Calculated properties

r2SCAN+rVV10 with HSE06 band edges predicts that Se vacancy in BaIn2Se4 (Fddd) (site 32h at 0.0 0.25 0.66) (remark: further charges may be stable) has a (2+/0) CTL above the VBM of 1.14 eV, a (2+/0) CTL below the CBM of 1.53 eV, an acceptor ionization energy (0/1-) of 2.31 eV, a (0/1-) CTL below the CBM of 0.36 eV, a (1-/2-) CTL above the VBM of 2.59 eV and a (1-/2-) CTL below the CBM of 0.08 eV.